Relaxed structures from a DFT study of Mo on Ga's site in Ga3AlAs4 (P-43m)

They can include metastable forms and reference structures, such as a clean host or a free molecule. Learned potentials proposed many of the starting structures, and made any amorphous part.

A periodic cell (Al6As24Ga17Mo, charge +3), relaxed in r2SCAN with forces of up to 0.11 eV/Å left:
48
Lattice="-5.6712 -5.6712 5.6712 -5.6712 5.6712 5.6712 -5.6712 0 -11.3425" pbc="T T T"
As -7.054 1.45 -7.122
Ga -8.449 -2.763 -5.727
Al -11.307 0.028 -5.698
Al -5.598 -0.018 -5.644
Ga -8.558 2.906 -5.62
As -7.063 -1.415 -4.258
As -9.921 1.411 -4.251
As -9.966 -4.211 -4.213
As -12.76 -1.427 -4.231
Ga -8.436 0.046 -2.887
Mo -11.344 -2.808 -2.829
Ga -2.829 -0.026 -2.837
Ga -11.335 2.849 -2.84
Ga -5.664 2.83 -2.817
As -9.923 -1.418 -1.431
As -4.248 -1.42 -1.42
As -12.758 1.421 -1.421
As -7.073 1.415 -1.403
As -9.918 4.233 -1.41
Ga -8.452 -2.889 0.047
Al -11.376 0.032 0.03
Al -5.662 -0.017 -0.007
Al -0.071 -0.016 -0.028
Ga -8.487 2.82 0.013
As -9.917 -4.242 1.436
As -12.747 -1.416 1.427
As -7.08 -1.407 1.415
As -9.899 1.402 1.415
As -4.271 1.425 1.427
As -7.088 4.249 1.416
Ga -5.669 -2.841 2.814
Ga -2.874 -0.053 2.761
Ga -8.505 -0.024 2.837
Ga -11.304 2.825 2.827
Ga -5.704 2.825 2.841
Ga -14.13 -0.049 2.913
As -7.09 -4.239 4.233
As -4.266 -1.418 4.249
As -12.735 1.43 4.246
As -9.929 -1.407 4.257
As -7.107 1.402 4.257
As -4.282 4.259 4.26
Ga -8.562 -2.893 5.618
Al -11.35 -0.014 5.676
Ga -8.523 2.82 5.653
As -9.934 1.415 7.072
As -7.089 4.231 7.08
Ga -8.575 0.048 8.561

A periodic cell (Al6As24Ga17Mo, charge +1, atomic moments summing to 1.8 μB), relaxed in r2SCAN with forces of up to 0.12 eV/Å left:
48
Lattice="-5.6712 -5.6712 5.6712 -5.6712 5.6712 5.6712 -5.6712 0 -11.3425" pbc="T T T"
As -7.111 1.393 -7.075
Ga -8.486 -2.808 -5.694
Al -11.322 0.022 -5.688
Al -5.637 -0.01 -5.657
Ga -8.528 2.861 -5.647
As -9.91 -4.269 -4.258
As -7.08 -1.415 -4.255
As -9.925 1.42 -4.248
Ga -8.475 0.024 -2.859
Mo -11.347 -2.828 -2.828
Ga -2.832 -0.011 -2.837
Ga -11.341 2.848 -2.834
As -9.902 -1.402 -1.394
As -4.249 -1.418 -1.416
As -12.758 1.423 -1.418
As -7.077 1.419 -1.417
As -9.917 4.243 -1.41
Ga -8.471 -2.868 0.025
Al -11.36 0.023 0.019
Al -5.668 -0.006 -0.006
Al -0.033 -0.006 -0.011
Ga -8.494 2.828 0.002
As -9.916 -4.253 1.427
As -12.752 -1.417 1.421
As -7.085 -1.41 1.418
As -9.912 1.416 1.417
As -4.269 1.417 1.419
As -7.087 4.252 1.416
Ga -11.331 -2.835 2.838
Ga -5.674 -2.837 2.829
Ga -8.502 -0.004 2.834
Ga -2.857 -0.027 2.801
Ga -11.324 2.837 2.833
Ga -5.68 2.84 2.837
Ga -14.153 -0.022 2.871
As -7.091 -4.252 4.241
As -9.923 -1.408 4.251
As -4.261 -1.418 4.253
As -12.737 1.418 4.253
As -7.092 1.416 4.251
As -4.261 4.26 4.259
Ga -8.537 -2.869 5.642
Al -11.341 -0.006 5.677
Ga -8.511 2.828 5.664
As -7.11 -1.404 7.067
As -9.928 1.419 7.084
As -7.092 4.242 7.081
Ga -8.533 0.024 8.53

A periodic cell (Al6As24Ga17Mo, charge -1), relaxed in r2SCAN with forces of up to 0.11 eV/Å left:
48
Lattice="-5.6712 -5.6712 5.6712 -5.6712 5.6712 5.6712 -5.6712 0 -11.3425" pbc="T T T"
As -7.082 -1.402 -9.93
Ga -8.506 0.005 -8.491
As -9.925 -1.411 -7.083
As -7.085 1.426 -7.088
Ga -8.486 -2.837 -5.684
Al -5.669 0.004 -5.677
Ga -8.51 2.84 -5.675
As -9.918 -4.241 -4.265
As -12.747 -1.412 -4.262
As -7.074 -1.409 -4.259
As -9.921 1.429 -4.257
Mo -11.338 -2.828 -2.843
Ga -5.667 -2.824 -2.834
Ga -8.492 0.015 -2.839
Ga -2.825 0.012 -2.846
Ga -11.333 2.849 -2.845
As -9.924 -1.411 -1.433
As -4.242 -1.405 -1.421
As -12.744 1.428 -1.433
As -7.068 1.436 -1.43
As -9.915 4.267 -1.428
Ga -8.494 -2.813 -0.013
Al -16.999 0.006 -0.01
Al -11.323 0.018 -0.012
Al -5.661 0.014 -0.006
Ga -8.498 2.847 -0.018
As -9.905 -4.249 1.402
As -12.742 -1.408 1.398
As -7.079 -1.404 1.415
As -9.915 1.438 1.414
As -4.245 1.421 1.403
As -7.076 4.264 1.405
Ga -11.328 -2.827 2.809
Ga -5.671 -2.822 2.842
Ga -14.165 0.006 2.804
Ga -8.5 0.012 2.824
Ga -5.655 2.844 2.82
As -7.089 -4.248 4.248
As -9.923 -1.405 4.234
As -7.08 1.434 4.238
As -12.748 1.421 4.251
Ga -8.504 -2.813 5.658
Al -11.334 0.015 5.66
Al -5.671 0.017 5.666
Ga -8.494 2.847 5.669
As -9.928 1.44 7.083
Ga -8.5 0.016 8.485
As -9.919 -1.406 9.912

A periodic cell (Al6As24Ga17Mo, charge -1, atomic moments summing to 1.6 μB), relaxed in r2SCAN:
48
Lattice="-5.6712 -5.6712 5.6712 -5.6712 5.6712 5.6712 -5.6712 0 -11.3425" pbc="T T T"
As -7.084 -1.392 -9.918
As -7.192 1.399 -6.987
Al -11.334 -5.654 -5.677
Ga -8.45 -2.847 -5.723
Al -11.337 -0.01 -5.656
Al -5.677 0.006 -5.655
Ga -8.569 2.84 -5.615
As -9.86 -4.229 -4.319
As -7.088 -1.42 -4.256
As -12.702 -1.455 -4.229
As -9.949 1.405 -4.216
Mo -11.362 -2.973 -2.807
Ga -5.673 -2.834 -2.84
Ga -8.506 -0.014 -2.811
Ga -2.834 0.003 -2.839
Ga -11.341 2.844 -2.834
As -9.957 -1.451 -1.451
As -12.728 1.404 -1.453
As -15.594 -1.408 -1.414
As -4.254 -1.415 -1.416
As -7.076 1.434 -1.426
As -9.925 4.282 -1.425
Ga -8.501 -2.814 -0.018
Al -11.335 -0.014 -0.021
Al -5.671 0.013 -0.001
Ga -8.505 2.851 -0.017
As -9.906 -4.249 1.409
As -12.748 -1.422 1.41
As -7.088 -1.408 1.416
As -9.922 1.424 1.405
As -4.257 1.421 1.416
As -7.082 4.258 1.413
Ga -11.322 -2.83 2.826
Ga -5.685 -2.837 2.842
Ga -14.161 0.011 2.804
Ga -8.502 0.016 2.832
Ga -5.664 2.843 2.84
Ga -2.863 -0.006 2.86
As -7.104 -4.252 4.256
As -9.914 -1.406 4.252
As -4.265 -1.433 4.263
As -12.748 1.415 4.257
As -7.083 1.425 4.261
Ga -8.498 -2.811 5.684
Al -11.334 0.01 5.67
Ga -8.501 2.85 5.681
As -9.926 1.431 7.092
Ga -8.489 -0.016 8.473

A periodic cell (Al6As24Ga17Mo, charge -3), relaxed in r2SCAN with forces of up to 0.18 eV/Å left:
48
Lattice="-5.6712 -5.6712 5.6712 -5.6712 5.6712 5.6712 -5.6712 0 -11.3425" pbc="T T T"
As -7.083 -1.396 -9.919
Ga -8.505 0.011 -8.441
As -7.05 1.474 -7.134
As -9.911 4.24 -7.101
Ga -8.457 -2.793 -5.694
Al -5.693 0.034 -5.69
Ga -8.51 2.773 -5.687
Al -11.374 -0.034 -5.614
As -9.733 -4.373 -4.405
As -7.074 -1.388 -4.252
As -12.682 -1.518 -4.18
As -9.924 1.388 -4.232
Mo -11.212 -3.04 -2.985
Ga -11.325 2.818 -2.862
Ga -5.68 -2.835 -2.842
Ga -8.547 -0.05 -2.765
Ga -2.82 0.001 -2.833
As -10.062 -1.515 -1.498
As -12.737 1.429 -1.451
As -7.086 -4.251 -1.416
As -4.26 -1.413 -1.411
As -7.084 1.437 -1.421
As -9.924 4.27 -1.43
Ga -8.543 -2.774 -0.042
Al -11.333 -0.016 -0.041
Al -5.682 0.016 0.002
Ga -8.511 2.852 -0.005
As -9.888 -4.261 1.405
As -12.725 -1.462 1.387
As -7.106 -1.396 1.423
As -9.931 1.419 1.413
As -4.249 1.395 1.404
As -7.07 4.25 1.408
Ga -11.314 -2.851 2.814
Ga -5.695 -2.835 2.843
Ga -14.112 -0.046 2.825
Ga -5.64 2.824 2.83
Ga -8.512 0.03 2.853
As -7.098 -4.252 4.272
As -9.931 -1.404 4.256
As -4.281 -1.422 4.273
As -7.075 1.422 4.267
Ga -8.499 -2.793 5.709
Al -11.339 0.032 5.674
Ga -8.499 2.854 5.684
As -9.934 1.447 7.1
Ga -8.466 -0.026 8.457
Al -11.326 -0.019 11.316

A periodic cell (Al6As24Ga17Mo, charge -3, atomic moments summing to 1.2 μB), relaxed in r2SCAN:
48
Lattice="-5.6712 -5.6712 5.6712 -5.6712 5.6712 5.6712 -5.6712 0 -11.3425" pbc="T T T"
As -7.073 -1.396 -9.909
Ga -8.511 0.013 -8.459
As -9.906 -1.444 -7.065
As -7.105 1.424 -7.056
As -9.923 4.239 -7.082
Ga -8.448 -2.899 -5.701
Al -11.353 -0.039 -5.659
Al -5.681 0.004 -5.68
Ga -8.531 2.78 -5.665
As -9.899 -4.212 -4.284
As -12.733 -1.495 -4.277
As -7.07 -1.439 -4.269
As -9.934 1.371 -4.236
Mo -11.351 -2.892 -2.839
Ga -8.506 -0.055 -2.803
Ga -2.828 -0.014 -2.845
Ga -11.326 2.805 -2.849
As -12.716 1.367 -1.466
As -9.93 -1.503 -1.434
As -4.257 -1.413 -1.408
As -7.072 1.441 -1.438
As -9.919 4.275 -1.449
Ga -8.48 -2.812 0.003
Al -16.981 0.018 0.006
Al -11.298 -0.042 -0.038
Al -5.673 0.017 0.002
Ga -8.507 2.859 -0.027
As -9.899 -4.269 1.406
As -12.753 -1.438 1.377
As -7.062 -1.397 1.447
As -9.92 1.426 1.402
As -4.24 1.408 1.394
As -7.065 4.255 1.401
Ga -11.332 -2.827 2.791
Ga -14.157 0.02 2.767
Ga -8.496 0.027 2.83
Ga -11.347 2.827 2.84
Ga -5.644 2.827 2.823
Ga -5.666 -2.826 2.862
As -7.094 -4.272 4.246
As -9.939 -1.398 4.21
As -12.751 1.404 4.264
As -7.072 1.429 4.258
Ga -8.512 -2.814 5.64
Al -11.325 0.015 5.659
Ga -8.487 2.858 5.685
As -9.924 1.439 7.095
Ga -8.483 -0.057 8.45

A periodic cell (Al6As24Ga17Mo, charge -3, atomic moments summing to 3.2 μB), relaxed in r2SCAN with forces of up to 0.17 eV/Å left:
48
Lattice="-5.6712 -5.6712 5.6712 -5.6712 5.6712 5.6712 -5.6712 0 -11.3425" pbc="T T T"
Ga -8.507 -0.03 -8.442
As -9.939 -1.461 -7.053
As -7.099 1.373 -7.049
Ga -8.482 -2.9 -5.669
Al -5.688 -0.022 -5.669
Ga -8.509 2.778 -5.692
As -9.898 -4.295 -4.306
As -12.746 4.258 -4.25
As -7.079 -1.45 -4.245
As -9.925 1.393 -4.244
Mo -11.335 -2.859 -2.839
Ga -5.679 -2.848 -2.815
Ga -8.493 -0.018 -2.805
Ga -2.824 -0.012 -2.846
Ga -11.332 2.803 -2.848
As -9.891 -1.41 -1.388
As -4.257 -1.405 -1.415
As -12.734 1.393 -1.447
As -7.047 1.45 -1.428
As -9.923 4.257 -1.437
Ga -8.481 -2.809 -0.007
Al -16.977 -0.023 -0.016
Al -11.308 -0.008 -0.023
Al -5.66 0.02 0.007
Ga -8.503 2.853 -0.022
As -9.895 -4.28 1.392
As -12.722 -1.459 1.369
As -7.063 -1.393 1.442
As -9.921 1.44 1.42
As -4.221 1.393 1.413
As -7.065 4.261 1.4
Ga -11.305 -2.837 2.789
Ga -14.161 -0.029 2.756
Ga -8.496 0.03 2.828
Ga -5.646 2.821 2.802
Ga -5.686 -2.834 2.865
As -9.93 -1.395 4.219
As -12.771 1.391 4.244
As -7.071 1.438 4.24
As -4.241 4.224 4.225
As -7.093 -4.281 4.259
Al -11.335 0.018 5.65
Ga -8.505 -2.813 5.66
Al -5.681 -0.01 5.678
Ga -8.494 2.853 5.674
As -7.097 -1.413 7.042
As -9.95 1.453 7.08
Ga -8.498 -0.012 8.449

A periodic cell (Al6As24Ga17Mo, charge -2, atomic moments summing to 0.6 μB), relaxed in r2SCAN:
48
Lattice="-5.6712 -5.6712 5.6712 -5.6712 5.6712 5.6712 -5.6712 0 -11.3425" pbc="T T T"
As -7.075 -1.405 -9.92
Ga -8.527 -0.022 -8.474
As -9.935 -1.445 -7.07
As -7.149 1.391 -7.039
Ga -8.46 -2.867 -5.697
Al -11.343 -0.019 -5.651
Al -5.68 -0.008 -5.67
Ga -8.534 2.82 -5.661
As -9.884 -4.236 -4.289
As -7.076 -1.429 -4.259
As -12.695 -1.471 -4.228
As -9.924 1.399 -4.236
Mo -11.355 -2.947 -2.817
Ga -8.503 -0.031 -2.812
Ga -2.822 -0.003 -2.845
Ga -11.326 2.823 -2.846
As -9.956 -1.473 -1.472
As -12.728 1.402 -1.457
As -4.244 -1.419 -1.417
As -7.067 1.431 -1.435
As -9.917 4.269 -1.436
Ga -8.502 -2.815 -0.033
Al -16.982 0.004 -0.006
Al -11.31 -0.02 -0.043
Al -5.662 0.011 -0.006
Ga -8.499 2.845 -0.025
As -9.899 -4.264 1.398
As -12.732 -1.433 1.385
As -7.082 -1.412 1.409
As -9.917 1.421 1.402
As -4.243 1.406 1.406
As -7.071 4.251 1.402
Ga -11.317 -2.841 2.81
Ga -5.682 -2.837 2.842
Ga -14.153 -0.005 2.778
Ga -8.497 0.012 2.824
Ga -11.338 2.831 2.833
Ga -5.649 2.831 2.824
As -9.914 -1.413 4.239
As -12.744 1.401 4.25
As -7.07 1.418 4.247
As -7.096 -4.261 4.255
Ga -8.489 -2.807 5.68
Al -11.326 0.01 5.661
Ga -8.486 2.841 5.674
As -9.923 1.433 7.088
Ga -8.477 -0.025 8.458
As -9.916 -1.418 9.914

A periodic cell (Al6As24Ga17Mo, charge -2, atomic moments summing to 2.2 μB), relaxed in r2SCAN:
48
Lattice="-5.6712 -5.6712 5.6712 -5.6712 5.6712 5.6712 -5.6712 0 -11.3425" pbc="T T T"
As -7.075 -1.377 -9.918
Ga -8.508 0.03 -8.466
As -9.906 -1.424 -7.075
As -7.123 1.442 -7.035
Al -11.324 -5.637 -5.679
Ga -8.447 -2.868 -5.713
Al -11.341 -0.02 -5.665
Al -5.675 0.026 -5.678
Ga -8.549 2.813 -5.651
As -9.901 -4.197 -4.313
As -7.069 -1.418 -4.273
As -9.94 1.392 -4.226
Mo -11.343 -2.839 -2.826
Ga -5.668 -2.822 -2.84
Ga -8.495 -0.032 -2.808
Ga -2.829 0.005 -2.848
Ga -11.331 2.839 -2.846
As -12.722 1.39 -1.47
As -7.077 -4.24 -1.417
As -9.881 -1.451 -1.376
As -4.249 -1.403 -1.413
As -7.067 1.448 -1.437
As -9.918 4.297 -1.444
Ga -8.457 -2.807 0.03
Al -11.321 -0.017 -0.028
Al -5.665 0.029 0
Ga -8.504 2.867 -0.034
As -9.903 -4.248 1.41
As -12.764 -1.415 1.386
As -7.05 -1.384 1.45
As -9.92 1.445 1.396
As -4.244 1.431 1.402
As -7.074 4.268 1.398
Ga -11.338 -2.811 2.794
Ga -14.169 0.048 2.77
Ga -8.494 0.043 2.822
Ga -5.658 2.847 2.824
Ga -5.661 -2.818 2.861
As -7.099 -4.252 4.241
As -9.94 -1.38 4.202
As -7.074 1.442 4.258
Ga -8.535 -2.807 5.622
Al -11.331 0.026 5.652
Ga -8.491 2.863 5.688
As -7.094 -1.465 7.026
As -9.931 1.444 7.089
Ga -8.491 -0.036 8.446
As -9.927 -1.412 9.924

A periodic cell (Al6As24Ga17Mo, atomic moments summing to 0.9 μB), relaxed in r2SCAN with forces of up to 0.11 eV/Å left:
48
Lattice="-5.6712 -5.6712 5.6712 -5.6712 5.6712 5.6712 -5.6712 0 -11.3425" pbc="T T T"
Ga -8.51 -0.022 -8.502
As -7.095 1.402 -7.076
Ga -8.485 -2.836 -5.687
Al -11.326 0.006 -5.678
Al -5.645 -0.011 -5.668
Ga -8.518 2.84 -5.657
As -9.913 -4.265 -4.262
As -7.075 -1.42 -4.261
As -9.922 1.413 -4.25
Mo -11.34 -2.839 -2.834
Ga -8.477 0.01 -2.844
Ga -2.824 -0.013 -2.841
Ga -11.333 2.84 -2.839
As -15.593 -1.414 -1.416
As -9.908 -1.414 -1.417
As -4.245 -1.424 -1.421
As -12.749 1.417 -1.427
As -7.064 1.419 -1.424
As -9.909 4.25 -1.421
Ga -8.478 -2.848 0
Al -11.346 0.006 0
Al -5.66 -0.006 -0.005
Ga -8.491 2.829 -0.011
As -9.902 -4.261 1.413
As -12.74 -1.429 1.411
As -7.082 -1.416 1.414
As -9.909 1.413 1.409
As -4.248 1.405 1.414
As -7.075 4.243 1.414
Ga -11.319 -2.843 2.825
Ga -5.679 -2.839 2.837
Ga -14.154 -0.016 2.825
Ga -8.497 -0.005 2.83
Ga -11.328 2.831 2.827
Ga -5.657 2.83 2.832
As -9.918 -1.415 4.246
As -12.739 1.409 4.247
As -7.081 1.414 4.247
As -7.094 -4.259 4.25
As -4.258 -1.429 4.258
Ga -8.517 -2.843 5.659
Al -11.337 -0.005 5.669
Ga -8.5 2.828 5.667
Al -5.684 5.663 5.663
As -7.092 -1.413 7.084
As -9.933 1.426 7.083
As -7.086 4.247 7.085
Ga -8.521 0.017 8.503

A periodic cell (Al6As24Ga17Mo, atomic moments summing to 2.4 μB), relaxed in r2SCAN with forces of up to 0.10 eV/Å left:
48
Lattice="-5.6712 -5.6712 5.6712 -5.6712 5.6712 5.6712 -5.6712 0 -11.3425" pbc="T T T"
As -7.088 -1.394 -9.916
As -7.213 1.41 -6.986
Ga -8.43 -2.825 -5.739
Al -11.336 -0.009 -5.66
Al -5.668 0.013 -5.664
Ga -8.584 2.849 -5.601
As -9.817 -4.239 -4.339
As -7.071 -1.421 -4.262
As -12.756 -1.429 -4.239
As -9.952 1.403 -4.214
Mo -11.351 -2.962 -2.821
Ga -8.479 -0.002 -2.842
Ga -2.834 -0.002 -2.837
Ga -11.342 2.848 -2.835
As -12.728 1.404 -1.454
As -9.914 -1.426 -1.437
As -4.251 -1.416 -1.416
As -7.079 1.429 -1.425
As -9.923 4.277 -1.425
Ga -8.483 -2.84 -0.003
Al -11.34 -0.01 -0.014
Al -5.673 0.005 -0.006
Ga -8.505 2.847 -0.012
As -9.909 -4.248 1.413
As -12.749 -1.425 1.411
As -7.087 -1.406 1.416
As -9.916 1.416 1.403
As -4.269 1.419 1.418
As -7.086 4.256 1.415
Ga -11.326 -2.833 2.829
Ga -5.683 -2.837 2.839
Ga -14.146 0 2.829
Ga -8.501 0.011 2.834
Ga -2.871 -0.007 2.842
Ga -11.328 2.834 2.829
Ga -5.678 2.839 2.842
As -7.102 -4.248 4.255
As -9.92 -1.404 4.251
As -4.264 -1.432 4.262
As -12.737 1.416 4.254
As -7.086 1.417 4.265
As -4.268 4.258 4.265
Al -5.675 -5.651 5.669
Ga -8.523 -2.836 5.67
Al -11.334 0.003 5.677
Ga -8.5 2.847 5.678
As -9.925 1.428 7.092
Ga -8.524 -0.002 8.51

A periodic cell (Al6As24Ga17Mo, charge +2, atomic moments summing to 0.9 μB), relaxed in r2SCAN with forces of up to 0.15 eV/Å left:
48
Lattice="-5.6712 -5.6712 5.6712 -5.6712 5.6712 5.6712 -5.6712 0 -11.3425" pbc="T T T"
As -7.062 1.383 -7.116
Ga -8.467 -2.787 -5.711
Al -5.608 -0.021 -5.654
Ga -8.532 2.88 -5.638
As -7.06 -1.426 -4.259
As -9.916 1.405 -4.258
As -9.948 -4.279 -4.223
As -12.755 -1.401 -4.242
Ga -8.438 0.032 -2.882
Mo -11.34 -2.821 -2.829
Ga -2.822 -0.015 -2.841
Ga -11.334 2.848 -2.841
As -9.909 -1.393 -1.434
As -4.243 -1.417 -1.425
As -12.756 1.412 -1.416
As -7.065 1.417 -1.421
As -9.906 4.234 -1.415
Ga -8.461 -2.888 0.03
Al -11.355 0.023 0.026
Al -5.659 -0.009 -0.014
Al -0.051 -0.015 -0.025
Ga -8.476 2.821 0.003
As -9.911 -4.254 1.431
As -12.736 -1.422 1.421
As -7.081 -1.409 1.404
As -9.895 1.41 1.412
As -4.269 1.414 1.425
As -7.079 4.249 1.413
Ga -11.32 -2.838 2.843
Ga -5.674 -2.842 2.812
Ga -8.494 -0.014 2.83
Ga -2.861 -0.044 2.784
Ga -11.306 2.825 2.829
Ga -5.687 2.833 2.838
Ga -14.134 -0.037 2.882
As -7.088 -4.246 4.234
As -4.267 -1.429 4.246
As -12.729 1.417 4.245
As -7.092 1.409 4.249
As -9.915 -1.406 4.255
As -4.265 4.255 4.258
Ga -8.546 -2.889 5.633
Al -5.641 0.02 5.64
Ga -8.518 2.82 5.649
Al -11.338 -0.01 5.676
As -9.925 1.416 7.077
As -7.091 4.232 7.075
Ga -8.552 0.031 8.54

A periodic cell (Al12As48Ga35Mo, charge +1, atomic moments summing to 1.7 μB), relaxed in r2SCAN:
96
Lattice="5.6712 11.3425 5.6712 5.6712 5.6712 -11.3425 -5.6712 11.3425 -5.6712" pbc="T T T"
Ga 2.858 16.986 -14.145
As 4.25 12.752 -12.758
As 1.414 15.579 -12.753
As 4.256 24.101 -12.753
Ga 2.845 14.174 -11.332
Al 0.019 16.999 -11.329
Al 5.677 17.012 -11.335
Ga 2.861 19.82 -11.313
As 4.233 9.929 -9.932
As 1.412 12.757 -9.929
As 7.086 12.768 -9.925
As -1.418 15.592 -9.931
As 4.257 15.6 -9.923
As 1.413 18.426 -9.915
As 4.259 21.272 -9.917
As 7.085 24.095 -9.923
Mo 5.669 8.508 -8.508
Ga 2.81 11.365 -8.473
Ga 0 14.18 -8.502
Ga 5.672 14.185 -8.504
Ga 2.838 17.009 -8.5
Ga 5.672 19.834 -8.504
Ga 2.831 22.678 -8.5
Ga 5.67 25.507 -8.505
As 4.235 7.08 -7.084
As 1.399 9.921 -7.087
As 7.103 9.927 -7.08
As -1.419 12.751 -7.088
As 4.256 12.768 -7.084
As 1.415 15.597 -7.085
As 7.086 15.599 -7.085
As 4.25 18.429 -7.084
As 1.413 21.268 -7.083
As 7.083 21.271 -7.09
As 4.254 24.095 -7.087
Al -0.004 11.344 -5.66
Al 5.651 11.352 -5.657
Ga -2.813 14.205 -5.692
Ga 2.829 14.18 -5.666
Ga 8.496 14.17 -5.675
Al 0.005 17.019 -5.672
Al 5.662 17.007 -5.675
Al 11.319 16.994 -5.685
Ga 2.83 19.847 -5.671
Ga 8.479 19.814 -5.696
Al 5.665 22.679 -5.668
Ga 2.834 25.512 -5.674
Ga 2.809 8.532 -5.645
As 1.411 7.077 -4.251
As -1.417 9.916 -4.252
As -4.241 12.747 -4.259
As 1.415 12.757 -4.252
As 7.089 12.752 -4.252
As -1.405 15.597 -4.253
As 4.25 15.597 -4.256
As 9.923 15.581 -4.256
As 1.417 18.429 -4.252
As 7.072 18.426 -4.252
As 4.247 21.269 -4.256
As 4.253 9.927 -4.245
Ga -2.813 17.036 -2.861
Ga 8.479 16.982 -2.862
Ga 2.846 5.674 -2.834
Ga 0.006 8.506 -2.824
Ga 5.671 8.508 -2.829
Ga 2.831 11.347 -2.827
Ga 0.012 14.18 -2.83
Ga 5.66 14.172 -2.842
Ga 2.834 17.011 -2.835
Ga -0.001 19.847 -2.839
Ga 5.654 19.846 -2.838
Ga 2.828 22.683 -2.837
As 1.415 4.255 -1.426
As 4.256 7.089 -1.414
As 1.417 9.927 -1.41
As -1.405 12.758 -1.415
As 4.253 12.759 -1.414
As 1.419 15.599 -1.412
As 7.08 15.587 -1.413
As 4.248 18.428 -1.415
As 1.416 21.264 -1.413
Al 0.021 5.682 -0.01
Ga 2.842 8.511 0
Al 5.668 11.342 -0.001
Ga 2.836 14.177 0.001
Al 0.001 17.008 0
Al 5.664 17.012 -0.004
Ga 2.831 19.841 0.005
As 4.257 9.926 1.417
As 1.421 12.758 1.418
As 7.085 12.756 1.415
As 4.255 15.596 1.414
Ga 2.832 11.334 2.83
Ga 5.671 14.175 2.826
Ga 2.836 17.007 2.832
As 4.255 12.754 4.244

A periodic cell (Al12As48Ga35Mo, charge -1), relaxed in r2SCAN:
96
Lattice="5.6712 11.3425 5.6712 5.6712 5.6712 -11.3425 -5.6712 11.3425 -5.6712" pbc="T T T"
As 1.399 18.433 -15.587
Ga 2.833 11.342 -14.176
Ga 0 14.187 -14.175
Ga 2.838 22.681 -14.161
As 1.417 15.599 -12.753
As 4.251 18.429 -12.757
Ga 2.837 8.523 -11.334
Al -0.002 11.345 -11.344
Al 5.662 11.343 -11.343
Ga 2.83 14.178 -11.343
Al -0.009 17.013 -11.34
Al 5.664 17.015 -11.347
Ga 2.834 19.869 -11.347
As 4.273 9.918 -9.915
As 1.406 12.767 -9.93
As -1.418 15.596 -9.922
As 4.255 15.596 -9.926
As 1.42 18.43 -9.928
As 7.084 18.425 -9.925
As 4.261 21.271 -9.92
As 7.088 24.105 -9.923
Ga 2.835 5.673 -8.484
Ga 0.006 8.506 -8.509
Mo 5.671 8.506 -8.508
Ga -2.828 11.343 -8.505
Ga 2.831 11.338 -8.527
Ga -0.003 14.18 -8.51
Ga 5.67 14.17 -8.506
Ga 2.831 17.013 -8.511
Ga 5.672 19.85 -8.505
Ga 2.835 22.687 -8.507
As 4.27 7.098 -7.094
As 1.417 9.926 -7.088
As 7.067 9.919 -7.097
As -1.405 12.756 -7.093
As 4.25 12.753 -7.088
As 1.415 15.597 -7.086
As 7.086 15.594 -7.086
As 4.254 18.425 -7.089
As 9.919 18.427 -7.084
As 1.411 21.267 -7.091
As 7.08 21.268 -7.09
As 4.252 24.104 -7.088
Ga 2.832 2.836 -5.669
Al -0.004 5.669 -5.666
Ga -2.83 8.509 -5.668
Ga 2.828 8.488 -5.674
Al -5.666 11.339 -5.672
Al 0.003 11.334 -5.676
Al 5.677 11.344 -5.668
Ga -2.835 14.153 -5.665
Ga 2.834 14.17 -5.676
Ga 8.512 14.179 -5.665
Al -0.007 17.006 -5.67
Al 5.675 17.015 -5.667
Ga 2.835 19.849 -5.676
As -1.406 9.921 -4.254
As 4.249 9.927 -4.259
As 1.413 12.756 -4.255
As -1.418 15.597 -4.256
As 4.25 15.596 -4.259
As 9.922 15.6 -4.253
As 1.417 18.425 -4.261
As 7.088 18.426 -4.255
As 4.255 21.266 -4.258
As 1.405 7.083 -4.244
As 7.082 12.766 -4.248
Ga 0 2.834 -2.823
Ga 2.827 5.664 -2.832
Ga -0.002 8.503 -2.831
Ga 5.665 8.503 -2.845
Ga -2.838 11.341 -2.85
Ga 2.833 11.334 -2.838
Ga -0.008 14.175 -2.836
Ga 5.661 14.177 -2.831
Ga 2.837 17.012 -2.834
Ga 0.01 19.852 -2.839
As 1.418 4.253 -1.408
As -1.419 7.091 -1.417
As 4.252 7.084 -1.417
As 1.415 9.925 -1.411
As 4.245 12.754 -1.414
As 1.413 15.597 -1.416
As 7.074 15.59 -1.412
As -1.406 18.441 -1.419
As 4.255 18.43 -1.417
As 1.421 21.267 -1.42
Ga 2.831 8.499 0.004
Al 5.671 11.342 0.001
Ga 2.832 14.177 0.005
Al 0 17.019 0.002
As 1.417 7.083 1.418
As 4.254 9.924 1.413
As 7.086 12.758 1.42
As 4.253 15.594 1.421
Ga 2.837 11.34 2.839
